DFT results

LAK on r2SCAN geometries run on amorphous phase of In-Ga-Zn-O with 4:2:3 cation stoichiometry, O atom (bonded to 2 In and 1 Zn; to 3 In without the defect; 1.58 Å from the defect) at interstitial H (charge -1; as a hydroxyl; nearest metals In at 2.6 Å, In at 2.7 Å, In at 2.8 Å, In at 2.8 Å and Zn at 3.1 Å) (remark: such values missed their lab check; a learned potential made the glass; it may ionize in a larger cell; metals trap two of the electrons, and in HSE06 such forms are almost never as stable as charge +1; includes a lasting rearrangement of the glass) finished: quadrupole coupling C_Q of ¹⁷O = 2.80 MHz
transition-state theory on rev-vdW-DF2//r2SCAN+rVV10 run on hydroxylated monoclinic-phase HfO2 (-111), OH site density 2.3 per nm² terminal plus 2.3 per nm² bridging, reaction O-H* + O-HfI3* → (O)2HfI2* + HI (later ligand exchange; following O-H* + HfI4 → O-HfI3* + HI; the grafted Hf is bonded to two O and one OH of the surface), lateral cell area of 1.31 nm² (remark: r2SCAN+rVV10 missed its lab check on barriers; the products lie above the transition state) finished: log10 of the rate constant of crossing the barrier in s⁻¹ (100 °C) = 0.0, log10 of the rate constant of crossing the barrier in s⁻¹ (200 °C) = 2.8, log10 of the rate constant of crossing the barrier in s⁻¹ (300 °C) = 4.7, log10 of the rate constant of crossing the barrier in s⁻¹ (400 °C) = 5.9
harmonic transition-state theory on optB88-vdW//rev-vdW-DF2 run on Al(acac)I* → Al(acac)* + I* on the Al/Ni-terminated NiAl(110) surface, acac: acetylacetonate (remark: the same calculation in rev-vdW-DF2 missed its lab check on barriers; the saddle has no imaginary mode on a rigid slab; an earlier saddle may be higher) finished: log10 of the forward rate constant in s⁻¹ (200 °C) = 9.2, log10 of the forward rate constant in s⁻¹ (300 °C) = 9.8, log10 of the forward rate constant in s⁻¹ (400 °C) = 10.2, log10 of the backward rate constant in s⁻¹ (300 °C, per site at unit coverages) = 11.5
PBE0-D3(BJ)//ωB97X-D3(BJ) run on dissociative electron capture by gaseous FeH(CO)3 to give Fe(CO)3 + H⁻ (remark: not checked against measurements) finished: thermochemical threshold energy at 0 K = 1.93 eV
TASK run on an O vacancy near the interface of amorphous SiO2 on amorphous InGaZnO4, 0.3 Å into the amorphous SiO2 from interface 1, at a site bonded to 1 In + 1 Si + 1 Zn (remark: one site in one model; a nearby site is lower; a lower state of another sort isn't counted; not converged with the cell's size; the same calculation in HSE06 missed its lab check) finished: effective correlation energy U (charge +1) = -0.68 eV
LDA run on antipolar orthorhombic (Pbca) HfO2 with Mg on 3.12% of the cation sites and compensating vacancies on 1.56% of the O sites, clamped to the polar phase's (001) plane at -1% biaxial strain, in its own lowest orientation, one quasi-random Hf31MgO63 cell (remark: not checked against measurements) finished: shortest edge of the pseudocubic cell = 4.925 Å, middle edge of the pseudocubic cell = 5.037 Å, longest edge of the pseudocubic cell = 5.122 Å
r²SCAN run on Mo at the Σ5 (210)[001] symmetric tilt grain boundary in fcc Rh, one solute atom per 0.81 nm² (remark: this method missed its lab check) finished: segregation energy from a substitutional site in bulk Rh (negative if bound) (most stable site) = -0.07 eV
B2GP-PLYP-D3(BJ)//ωB97X-D3(BJ) run on the gas-phase dissociative ionization e⁻ + VOCl2 → VCl2 + O⁺ + 2 e⁻ (remark: not checked against measurements) finished: thermochemical threshold energy at 0 K = 19.81 eV